Calculated properties

## VNbO4 (C2/m), (001) surface, 12.5 Å film
DFT-r2SCAN results
ionization potential: 4.33 eV

## (110) intermetallic Nb5Mo4Fe surface (P4/mmm, no. 123), slab thickness = 9.0 Å
HISS results
spin polarisation near the Fermi level: 0.54 %
largest spin moment on one atom: 2.906 μB

## Y2Rh2In (C2/m), La substituting for Y, 1 in 12
DFT-r2SCAN results
lattice constant a: 9.351 Å
lattice constant b: 5.898 Å
lattice constant c: 4.410 Å
mean distance from the doped site to its 15 nearest neighbours: 3.357 Å
change in volume per atom: 0.864 %

## V2TiMoO8 (Immm), P substituting for O (next to 1 Mo, 1 Ti and 1 V), 1 in 24
DFT-HSE06 results
remark: doubtful: it includes the strain energy of another functional's geometry
substitution energy: 5.25 eV